DFT results

compound; space group; system; method; formation energy E_f [eV]
Pd5AgP; P4/mmm; neutral P vacancy, P-rich; DFT-r2SCAN; 3.3
YMoC2; Pnma; neutral C vacancy, site 4c at 0.16 0.25 0.75, C-rich; DFT-r2SCAN; -0.5
CaZn2As2; P-3m1, #164; neutral Ca vacancy, calcium-rich environment; DFT-r2SCAN; 3.6
VO3; C2/m; neutral O vacancy, site 4i at 0.45 0 0.47, O-rich; r2SCAN+rVV10; 1.9
defect chalcopyrite zinc gallium telluride; -; neutral Ga vacancy, Wyckoff position 2c at (0, 0.5, 0.25), Ga-rich limit; r2SCAN+rVV10; 2.3
C9H17NO6; P21; neutral H vacancy, site 2a at 0.38 0.03 0.48, H-rich; r2SCAN+rVV10; 1.6
ZnMoTeO6; P21212, #18; neutral Te vacancy, tellurium-rich environment; r2SCAN+rVV10; 6.2
Sr9Sn3O2; P-3m1; neutral Sr vacancy, site 6i at 0.17 0.83 0.33, Sr-rich; DFT-r2SCAN; 0.6
diindium pentatelluride(I); -; neutral Te vacancy, 4a position, fractional coordinates 0.49, 0.27, 0.74, tellurium-rich environment; r2SCAN+rVV10; 1.0
Ag2MgSnS4; P-42m; neutral Mg vacancy, Mg-rich; DFT-r2SCAN; 4.9
SrBi6V4O20; P-1, #2; neutral O vacancy, 2i, frac. coords. 0.33 0.91 0.9, μ_O at the O-rich limit; DFT-r2SCAN; 3.7
Y2MoTe3O12; Pnma, #62; neutral Mo vacancy, molybdenum-rich environment; r2SCAN+rVV10; 10.6